When the etch step *Zn + *OH + HF(g) + HF(g) → *Zn-F + HF(g) + H2O(g) (HF turning OH into H2O, with a second HF as the proton's relay) on hydroxylated wurtzite ZnO(10-10), with 3.0 terminal OH, 3.0 bridging OH and 3.0 H2O per nm² (simulation cell of 1.34 nm²) is calculated with r2SCAN+rVV10 (remark: the saddle covers only a later part of the step; charges from the smooth valence density), the Bader charge on the reacting Zn in the TS is 1.34 e and the Bader charge on the reacting O in the TS is -1.34 e.